Computed values

Ba3TeO4Br2 [No. 38] by r2SCAN+rVV10 => volumetric mass density 5.39 g cm⁻³, E_compound − E_competing phases 19 meV/atom, atomization energy per atom 4.83 eV/atom
NaAgTe6 [No. 166] by r2SCAN+rVV10 => volumetric mass density 6.24 g cm⁻³, atomization energy per atom 2.49 eV/atom, electronic DOS g(EF) 0.526 per eV per atom
LiIr2Zn [Fm-3m] by r²SCAN => volumetric mass density 14.75 g cm⁻³, atomization energy per atom 4.31 eV/atom, electronic DOS g(EF) 1.044 per eV per atom
CaZnF4 [No. 140] by r²SCAN => volumetric mass density 4.02 g cm⁻³, atomization energy per atom 4.55 eV/atom
BaPt2In2 [No. 139] by r²SCAN => volumetric mass density 10.36 g cm⁻³, E_compound − E_competing phases 1 meV/atom, atomization energy per atom 4.43 eV/atom, electronic DOS g(EF) 0.56 per eV per atom
MgNi2Be [No. 123] by r²SCAN => volumetric mass density 5.64 g cm⁻³, E_compound − E_competing phases 70 meV/atom, atomization energy per atom 3.94 eV/atom, electronic DOS g(EF) 0.27 per eV per atom
sodium zinc orthosilicate [No. 7] by r²SCAN => volumetric mass density 3.39 g cm⁻³, E_compound − E_competing phases -19 meV/atom, atomization energy per atom 4.80 eV/atom [measured: density 3.4 g/cm³ (single crystal)]
LiGa2 [No. 51] by r²SCAN => volumetric mass density 4.82 g cm⁻³, atomization energy per atom 2.68 eV/atom, electronic DOS g(EF) 0.16 per eV per atom